Relaxed structures from a DFT study of CH2C adsorbed on Si/Ti-terminated Ti5Si3(0001)

They can include metastable forms and reference structures, such as a clean host or a free molecule. Learned potentials proposed many of the starting structures, and made any amorphous part.

A slab (C2H2Si36Ti54, net moment 2.4 μB), relaxed in rev-vdW-DF2 with the first 48 atoms held:
94
Lattice="12.894 0 0 -6.447 11.1665 0 0 0 25" pbc="T T F"
Si 6.447 0.807 6
Si 2.525 1.458 6
Si 10.369 1.458 6
Ti 0 1.858 6
Ti 4.838 2.793 6
Ti 8.056 2.793 6
Si 0 4.529 6
Si 3.922 5.18 6
Si 8.972 5.18 6
Ti 6.447 5.58 6
Ti -1.609 6.515 6
Ti 1.609 6.515 6
Si 6.447 8.251 6
Si -2.525 8.902 6
Si 2.525 8.902 6
Ti 0 9.303 6
Ti -4.838 10.237 6
Ti 4.838 10.237 6
Ti 4.298 0 7.276
Ti 8.596 0 7.276
Ti -2.149 3.722 7.276
Ti 2.149 3.722 7.276
Ti -4.298 7.444 7.276
Ti 4.298 7.444 7.276
Ti 1.609 0.929 8.552
Ti 11.285 0.929 8.552
Ti 6.447 1.864 8.552
Si 3.922 2.264 8.552
Si 8.972 2.264 8.552
Si 0 2.915 8.552
Ti 4.838 4.651 8.552
Ti 8.056 4.651 8.552
Ti 0 5.586 8.552
Si -2.525 5.987 8.552
Si 2.525 5.987 8.552
Si 6.447 6.637 8.552
Ti -1.609 8.373 8.552
Ti 1.609 8.373 8.552
Ti 6.447 9.308 8.552
Si -3.922 9.709 8.552
Si 3.922 9.709 8.552
Si 0 10.36 8.552
Ti 4.298 0 9.829
Ti 8.596 0 9.829
Ti -2.149 3.722 9.829
Ti 2.149 3.722 9.829
Ti -4.298 7.444 9.829
Ti 4.298 7.444 9.829
Si 10.301 1.497 11.047
Si 6.446 0.783 11.066
Si 2.582 1.485 11.067
Ti 4.875 2.816 11.083
Ti 8.008 2.821 11.093
Si 3.892 5.197 11.086
Si 8.992 5.193 11.066
Ti 6.446 5.537 11.083
Ti -1.582 6.522 11.072
Ti 1.581 6.532 11.07
Si 6.452 8.188 11.067
Si -2.572 8.929 11.125
Ti 0.008 9.276 11.072
Ti -0.006 1.786 11.166
Si 0.001 4.45 11.168
Si 2.594 8.94 11.168
Ti -4.909 10.278 11.154
Ti 4.898 10.279 11.166
Ti 4.346 0.021 12.515
Ti 8.554 0.055 12.524
Ti 2.207 3.688 12.534
Ti 10.676 3.73 12.524
Ti 4.356 7.412 12.534
Ti 8.602 7.393 12.515
C 12.841 0.032 12.719
Ti 11.09 1.039 13.442
Ti 1.77 0.874 13.466
Ti 6.43 1.82 13.466
Si -0.005 3.114 13.522
Ti 4.835 4.653 13.456
Ti 8.085 4.688 13.466
Ti 0.017 5.674 13.493
Ti -1.539 8.332 13.458
Ti 1.543 8.315 13.493
Ti 6.573 9.199 13.467
Si 3.749 9.614 13.523
Si 2.531 5.983 13.648
Si -3.781 9.627 13.602
Si 3.99 2.285 13.708
Si 8.861 2.329 13.714
Si -2.487 6 13.683
Si 6.463 6.57 13.708
Si 0.007 10.319 13.684
C 12.748 0.087 14.26
H 0.398 0.83 14.911
H 5.936 10.412 14.915
